* NbNi [P4/mmm], (101) surface, 13.2 Å film: PBEsol surface energy γ 2.45 J m-2
* MnSn₂Te₄ [#12]: TM electronic DOS in a window of about ±0.2 eV centered on the Fermi energy 0.376 states/eV per atom, near-EF spin polarization 19.97 %, maximum atom-resolved spin moment 3.673 μB
* MnZr₃Sc₃As₂ [#157], neutral Zr self-interstitial, calculated in a cell of 27 atoms: PBEsol largest displacement of a host atom 1.435 Å
* Ba3SrRh2H10 [Pmm2]: r²SCAN mixing enthalpy with respect to I4mm Sr₂RhH₅ and I4mm Ba₂RhH₅ 7.397 meV per atom
* Ni₂SeTe₂ [#2], (010)-oriented surface, 10.6 Å thick film: r²SCAN electron work function 5.04 eV
* ordered LaSe₀.₅S₀.₅ [#123], substitutional Cl on the S site, 1/8 substitution: PBEsol substitutional energy 0.88 eV
* MgBa₈ [#139], (100)-oriented surface, 14.2 Å thick film: PBEsol electron work function 2.42 eV
* Ag₈AuPt₂ [#12], (100)-oriented surface, 7.0 Å thick film: HSE06 electron work function 4.93 eV
* Pd₃PtTe₈ [#164], (10-10)-oriented surface, 10.5 Å thick film: TM electronic DOS in a window of about ±0.2 eV centered on the Fermi energy 0.372 states/eV per atom
* V4Pd [Fmmm], (010) surface, 8.5 Å film: vdW-DF electronic DOS in a window of about ±0.2 eV centered on the Fermi energy 1.168 states/eV per atom
* Al₂InP₂As [#119], (100)-oriented surface, 8.0 Å thick film: HISS theoretical electronic band gap 2.18 eV
* Al₃IrHf₃Si₂ [#189], (10-10)-oriented surface, 17.0 Å thick film: MGGAC electron work function 3.68 eV
* La4Ni3Sb8 [P-4m2], neutral Sb vacancy (site 3 of 4), 30-atom cell, from the pure elements: r²SCAN (remark: doubtful) E_form 2.84 eV
* Ni₂Sc₃Mg₂, (110) thin film, thickness: approx. 11 Å, indexing: ordered cell, substitution: In for outermost Mg: HSE06 electronic DOS in a window of about ±0.2 eV centered on the Fermi energy 0.514 states/eV per atom, maximum atom-resolved spin moment 0.512 μB
* ordered In₀.₅Ga₀.₅Te, substitutional Zn on the In site in a sheet, 1/9 substitution: PBEsol (remark: doubtful) electron work function 5.22 eV
* Al₃AsSb₂ [#119]: PBEsol mean atomic volume 27.0 A^3/atom
* Hf6Zr2C3N5 [Cm]: PBEsol electronic DOS in a window of about ±0.4 eV centered on the Fermi energy 0.250 states/eV per atom
* Ti₂PS₂ [#166], ultrathin sheet, 3 ML: r²SCAN electronic DOS in a window of about ±0.2 eV centered on the Fermi energy 0.466 states/eV per atom
* B₄As₃P [#215]: r²SCAN enthalpy of formation -0.19 eV atom⁻¹
* ordered Ga₀.₂₅In₀.₇₅Sb₀.₂₅P₀.₅As₀.₂₅ [#8]: MACE-MPA-0+D3(BJ) (machine-learned potential) aggregate compressional wave velocity VP 4.244 km s⁻¹, S-wave velocity of the polycrystalline material 2.157 km s⁻¹, Debye characteristic temperature from elastic data 239.4 K
* YZn2Al2 [I4/mmm]: GAM single-crystal elastic constant C33 135.1 GPa, single-crystal elastic constant C44 82.09 GPa, νH 0.243
* In₄AgLa₅ [#123], (110)-oriented surface, 10.4 Å thick film: HSE12 electronic DOS in a window of about ±0.2 eV centered on the Fermi energy 0.554 states/eV per atom
* V₂RuBaO₈ [#164], (10-10)-oriented surface, 9.5 Å thick film: r²SCAN net magnetic moment μ 0.17 μB/atom
* Na₂CsH₃ [#71]: r²SCAN theoretical lowest direct band-gap energy E_dir 3.842 eV